First-principles data

Compound, Symmetry, System, Theory, Mean outward shift of the defect site's first shell of neighbours [Å], Largest shift of a host atom [Å]
In2N4ScY, Cmmm, "Sc(Y)^{0} center, supercell of 32 atoms", r2SCAN meta-GGA, -0.076, 0.076